Calculated properties

Task: estimate the DFT-r2SCAN result for CdPb4S5(100) surface (Immm, No. 71) (8.2 Å thick) (remark: doubtful: the cells may differ in a second way, such as a distortion that only some of them made, so their differences needn't come from the stated change).
Answer: ionization potential (IP) 4.89 eV

Q: What does DFT-PBEsol give for S2Sc2Se(100) surface (Immm, No. 71) (14.9 Å thick)?
A: The ionization potential (IP) is 5.08 eV.